At the WC level, hafnium monosilicide (space group P63/mmc) (remark: doubtful) shows a density of states N(E) averaged over approximately EF ± 0.2 eV of 0.292 states/eV per atom and a mean Fermi velocity ⟨vF⟩ of 4.891 10⁵ m/s.

According to r²SCAN, B11 ZrAg (space group P4/nmm) has a density of states N(E) averaged over approximately EF ± 0.2 eV of 0.539 states/eV per atom and a mean Fermi velocity ⟨vF⟩ of 5.048 10⁵ m/s.

At the LDA level, the (001) facet of B20 manganese monogermanide (thickness t = 9.5 Å) shows a density of states N(E) averaged over approximately EF ± 0.2 eV of 0.823 states/eV per atom, a spin polarisation of the electronic states near the Fermi level of 3.40 % and a maximum local spin moment of 2.814 μB.

According to PBE, the (10-10) facet of HfRhGa (space group P-62m) (thickness t = 12.5 Å) has a density of states N(E) averaged over approximately EF ± 0.2 eV of 0.649 states/eV per atom.